With DFT-PBEsol, we obtain for FeAl<sub>2</sub>V (Fmmm) (remark: doubtful: the cell and its end members may not have kept one structure) an energy of mixing from VAl3 and VFe3 in the I4/mmm structure of 68.15 meV/atom. Calculations on a substitutional Au impurity at the Pd site (Au<sub>Pd</sub>) in Cu<sub>2</sub>PdLa<sub>5</sub> (Fmmm) (substituted fraction x = 1/4) with DFT-r2SCAN (remark: doubtful: it includes the strain energy of another functional's geometry) yield a substitution energy of -0.2 eV. Calculations on a sheet of SnTeS4 with DFT-HSE06 yield an electron affinity of 5.0 eV. Calculations on a substitutional Sb impurity at the P site (Sb<sub>P</sub>) in Be<sub>2</sub>PN<sub>3</sub> (Cmc2<sub>1</sub>) (substituted fraction x = 1/6) with HSE03 yield a calculated widest gap near the Fermi level of 5.324 eV and a calculated gap between filled and empty levels of 5.324 eV. Calculations on Fe<sub>4</sub>Cs<sub>7</sub>F<sub>15</sub> (P2<sub>1</sub>/c) with TPSS (remark: doubtful: it includes the strain energy of another functional's geometry) yield a formation energy of -2.4 eV per atom. With r²SCAN+rVV10, we obtain for ScGe<sub>2</sub>Sb<sub>3</sub>Te<sub>8</sub> (Cm) a formation energy of -0.1 eV per atom. With DFT-r2SCAN, we obtain for a substitutional Ca impurity at the Ba site (Ca<sub>Ba</sub>) in MgSrBa<sub>2</sub>O (P4/mmm) (substituted fraction x = 1/12) a lattice constant a of 5.641 Å, a lattice constant c of 5.143 Å, a mean distance from the doped site to its 2 nearest neighbours of 2.453 Å and a change in volume per atom of -1.825 %. Calculations on a substitutional Zr impurity at the Nb site (Zr<sub>Nb</sub>) in NbTaHf (P3m1) (substituted fraction x = 1/9) with AM05 yield a density of states within about 0.4 eV of the Fermi level of 1.260 states/eV per atom. Calculations on a substitutional Ir impurity at the Si site (Ir<sub>Si</sub>) in reidite (zirconium silicate) (I4<sub>1</sub>/a) (12.5% Ir-doped) with DFT (LDA) yield a net spin moment of the cell of 1 μB and a largest spin moment on one atom of 0.557 μB. Calculations on AlGa<sub>6</sub>P<sub>4</sub>As<sub>3</sub> (Imm2) with DFT-PBEsol yield a lattice constant a of 3.917 Å, a lattice constant b of 3.917 Å and a lattice constant c of 38.69 Å. Calculations on S substituting for Se (site 2 of 2) in MgGaAlSe2Te2 (P1) (25% S) with CAM-B3LYP yield a calculated widest gap near the Fermi level of 5.216 eV and a calculated gap between filled and empty levels of 5.216 eV. Calculations on SmB2C2 (P4/mbm, no. 127) with DFT-PBEsol yield a density of states within about 0.2 eV of the Fermi level of 1.462 states/eV per atom, a spin polarisation near the Fermi level of 94.10 % and a largest spin moment on one atom of 5.377 μB. With DFT-PBEsol, we obtain for the (100) surface of HfSnSe2Te2 (C2/m) (18.6 Å film) a mean distance to the nearest neighbour of 2.765 Å, a distance between the film's outermost nuclei of 15.94 Å and a shortest distance between two atoms of 2.640 Å. With DFT-PBEsol, we obtain for a substitutional Cu impurity at the Fe site (Cu<sub>Fe</sub>) (site 3 of 3) in Fe<sub>5</sub>Mn<sub>3</sub> (R-3m) (20% Cu-doped) a lattice constant a of 2.436 Å, a lattice constant c of 48.40 Å and a mean distance from the doped site to its 12 nearest neighbours of 2.490 Å. With DFT (LDA), we obtain for a neutral In vacancy (V<sub>In</sub>) (site 1 of 6) in In<sub>3</sub>Se<sub>2</sub>S (P3m1) (relative to the pure elements, supercell of 36 atoms) (remark: doubtful: it includes the strain energy of another functional's geometry) a formation energy of 2.9 eV. Calculations on AuMn<sub>4</sub>C<sub>2</sub>As (P-6m2) with r²SCAN+rVV10 yield a density of states within about 0.2 eV of the Fermi level of 0.385 states/eV per atom, a spin polarisation near the Fermi level of -6.85 % and a largest spin moment on one atom of 2.745 μB. Calculations on LiLuNiGe (F-43m) with PET-OMat-S (machine-learned potential) yield a shear modulus (Hill average) of 53.89 GPa, a Young's modulus (Hill average) of 135.6 GPa, an elastic constant C11 of 155.4 GPa, an elastic constant C12 of 62.25 GPa, an elastic constant C44 of 59.39 GPa and a Poisson's ratio (Hill average) of 0.258. With DFT-HSE06, we obtain for a substitutional O impurity at the N site (O<sub>N</sub>) (site 2 of 5) in Ga<sub>3</sub>Sr<sub>3</sub>N<sub>5</sub> (P-1) (substituted fraction x = 1/20) a calculated widest gap near the Fermi level of 2.295 eV and a calculated gap between filled and empty levels of 0.000 eV. Calculations on CdInGaSiAs4 (I-4) with vdW-DF3-opt2 yield a volume of 25 Å³ per atom. With DFT-r2SCAN, we obtain for a neutral Mn vacancy (next to 3 Al, 6 Mn and 3 Ta) in Ta2CrMn8Al (P3m1) (36-atom cell) (remark: doubtful) a mean outward shift of the defect site's first shell of neighbours of -0.036 Å and a largest shift of a host atom of 0.127 Å. With r²SCAN+D4, we obtain for Bi substituting for Se (site 4 of 4) in MgCd2SSe2 (Cm) (1 in 12) (remark: doubtful: it includes the strain energy of another functional's geometry) a substitution energy of 3.4 eV. Calculations on AuLaAs (11-20) (P6<sub>3</sub>/mmc) (thickness t = 4.4 Å) with DFT-PBEsol yield a density of states within about 0.2 eV of the Fermi level of 0.620 states/eV per atom. Calculations on Al<sub>7</sub>Ga<sub>5</sub> (100) (C2/m) (thickness t = 19.7 Å) with r²SCAN+D4+SOC yield a work function of 4.3 eV. Calculations on a substitutional Si impurity at the Ga site (Si<sub>Ga</sub>) (site 2 of 4) in Ga<sub>4</sub>In<sub>2</sub>P<sub>5</sub>As (P3m1) (substituted fraction x = 1/16) with DFT-PBEsol (remark: doubtful) yield a substitution energy of 1.2 eV.